Computed values

r2SCAN+rVV10 gives the added Ni atom (originally bonded to 4 Cl) carrying 1 hfac (the surface has 1 Cl fewer) on NiCl2(10-14) with one added NiCl2 unit (1.44 nm² cell) a Ni Bader charge of 1.21 e, a Σq_Bader over the ligands of -0.68 e, a Δz(Ni), outward positive of 0.57 Å, a smallest bond length linking the nickel atom to the surface of 2.19 Å and a number of surface bonds retained by the Ni atom of 2.